compound, space group, theory, density of states within about 0.2 eV of the Fermi energy [states/eV per atom]
YAlSi, "P-62m, no. 189", DFT (LDA), 0.342